We ran rev-vdW-DF2 on SiH2I adsorbed on Si-terminated CoSi2(111) precovered with 3.4 (EtCp) per nm² (A = 1.49 nm²) (remark: the layer rearranges into a higher form than its reference, and a lower one may exist; the layer has a lower arrangement that the search missed) and found that its shortest Si–Co bond length between adsorbate and surface is 2.19 Å, its shortest Si-Si bond length at the adsorbate/surface interface is 2.50 Å, its shortest H–Si bond length between adsorbate and surface is 1.69 Å, its longest Si-H bond length in the adsorbate is 1.70 Å and its d(Si–I) in the adsorbate is 2.54 Å.